Calculated properties

HfTeSe2S2 (#2) was studied in SevenNet-l3i5+D3(BJ) (machine-learned potential), where its bulk elastic modulus equals 32 GPa.

Within DFT-PBEsol, Ag2TaNb5O16 (#1) is found to have a bulk elastic modulus of 129 GPa.